Calculated properties

* ceria (CeO₂) in Fm-3m, #225, W_Ce, 1/16 substitution: r2SCAN meta-GGA M_tot per cell 2 Bohr magnetons, largest single-site spin moment (m_max) 0.689 Bohr magnetons
* Sr2Fe3O3Se2 in Pbam, Sb substituting for Se, 1 in 8: r2SCAN meta-GGA lattice parameter a 7.578 angstrom, lattice constant b 10.47 angstrom, lattice parameter c 4.052 angstrom, average distance from the dopant site to its 4 nearest neighbors 2.720 angstrom, change in average atomic volume 1.776 %
* orthorhombic MgZnO₂ in C222, #21, neutral V_Mg (site 2 of 2), supercell of 24 atoms: r2SCAN meta-GGA M_tot per cell 2 Bohr magnetons, largest single-site spin moment (m_max) 0.432 Bohr magnetons
* tetragonal MoPt₆Pd in P4/mmm, #123, neutral Pd_Mo, supercell of 32 atoms: rev-vdW-DF2 N(E) within ~0.4 eV of EF 1.087 states/eV per atom
* orthorhombic Ti₅Ru₆Sb(001) surface in Immm, #71, 13.0 Å thick layer: r2SCAN+SOC N(E) within ~0.2 eV of EF 0.590 states/eV per atom
* monoclinic CdSbP(100) surface in C2, #5, 8.8 Å thick layer: PET-OMAD-S (machine-learned potential) surface energy 0.5 J/m2
* monoclinic Li₆TaNbO₈ in Pm, #6: DFT-LDA (remark: doubtful: it includes the strain energy of another functional's geometry) ΔH_mix relative to Li₃NbO₄ (Pmn21) and Li₃TaO₄ (Pmn21) 0.060 meV/atom
* tetragonal Mg₂Ir₅CuB₂ in P4/mbm, #127, Zn_Ir (4-fold site), 1/20 substitution: HSE06 hybrid DFT (remark: doubtful) substitution energy 1.1 eV
* tetragonal La₄Y₄Sc in I4/mmm, #139: GGA-PBEsol volume per atom 32 A^3/atom
* tetragonal La₂Pt₃Al₄Sn in P-4m2, #115, neutral Al_Pt (4-fold site), pure-element reservoirs, 30-atom supercell: GGA-PBEsol E_f 1.1 eV
* Ca₂PbSnO₆, slab cut parallel to the (010) plane, ca. 12 Å thick, in the ordered crystal's own setting, outermost O sites occupied by S: HSE06 hybrid DFT calculated energy band gap 2.0 eV
* hexagonal Nb₂WMoSe₈ in P-6m2, #187, neutral W_Nb, supercell of 36 atoms: r2SCAN+D3(BJ) mean outward relaxation of the nearest neighbours around the defect -0.043 angstrom, largest host-atom relaxation distance 0.044 angstrom